Calculations on tetragonal Li2Be5P4 (P-42m, #111) (element: P) with an NMR calculation (GIPAW in r²SCAN-L, calibrated on measured shifts) yield a ³¹P NMR shift of -457 ppm.

Calculations on tetragonal Be5P4F10 (P-4m2, #115) (element: P) with an NMR calculation (GIPAW in r²SCAN-L, calibrated on measured shifts) yield a ³¹P NMR shift of -512 ppm.

With an NMR calculation (GIPAW in r²SCAN-L, calibrated on measured shifts), we obtain for Be2PH (P21/m) (element: P) a ³¹P NMR shift of -491 ppm.